A Zn atom (bonded to 4 O; 2.81 Å from the defect) at an O vacancy (charge +2; the missing O was bonded to 2 In and 1 Ga; nearest metals In at 2.6 Å, In at 2.6 Å, Zn at 2.8 Å, In at 2.9 Å and Ga at 3.1 Å) in a-InGaZnO4 cooled at a rate of 270 × 10¹² K/s was studied in r2SCAN meta-GGA (remark: not checked against measurements; a learned potential made the glass; without the cell's charged background, about 0.2 eV higher per unit of positive charge; with the core hole its sign may differ), where its Zn 1s binding energy shift without final-state effects, relative to the Zn average in the defect-free film equals 0.33 eV and its initial-state Zn 1s core-level binding energy shift relative to the same atom in the defect-free structure equals 0.27 eV.

A Zn atom (bonded to 5 O; 2.85 Å from the defect) at interstitial H (charge -1; as H on metal; nearest metals Zn at 1.8 Å, In at 1.8 Å, Ga at 2.6 Å, Zn at 2.9 Å and Zn at 3.0 Å) in amorphous In-Ga-Zn-O (In:Ga:Zn = 1:3:2) was studied in r2SCAN meta-GGA (remark: not checked against measurements; a learned potential made the glass; usually not the lowest form at this charge; without the cell's charged background, about 0.2 eV higher per unit of positive charge; with the core hole its sign may differ), where its Zn 1s binding energy shift without final-state effects, relative to the Zn average in the defect-free film equals -0.29 eV and its initial-state Zn 1s core-level binding energy shift relative to the same atom in the defect-free structure equals -0.02 eV.

A Zn atom (bonded to 5 O; to 4 O without the defect; 3.64 Å from the defect) at interstitial H (charge -1; as H on metal; nearest metals In at 1.7 Å, In at 2.1 Å, Zn at 2.9 Å, Ga at 3.0 Å and In at 3.1 Å) in amorphous In-Ga-Zn-O (In:Ga:Zn = 4:2:3) was studied in r2SCAN meta-GGA (remark: not checked against measurements; a learned potential made the glass; usually not the lowest form at this charge; without the cell's charged background, about 0.2 eV higher per unit of positive charge; with the core hole its sign may differ), where its Zn 1s binding energy shift without final-state effects, relative to the Zn average in the defect-free film equals -0.09 eV and its initial-state Zn 1s core-level binding energy shift relative to the same atom in the defect-free structure equals -0.41 eV.

A Zn atom (bonded to 4 O; 3.90 Å from the defect) at an O vacancy (charge 0; the missing O was bonded to 1 In and 3 Zn; nearest metals Zn at 1.8 Å, Zn at 1.8 Å, Zn at 1.8 Å, In at 2.2 Å and Zn at 3.1 Å) in a-InZnO (In:Zn = 1:3) was studied in r2SCAN meta-GGA (remark: not checked against measurements; a learned potential made the glass; includes a lasting rearrangement of the glass; with the core hole its sign may differ), where its Zn 1s binding energy shift without final-state effects, relative to the Zn average in the defect-free film equals -0.17 eV and its initial-state Zn 1s core-level binding energy shift relative to the same atom in the defect-free structure equals -0.25 eV.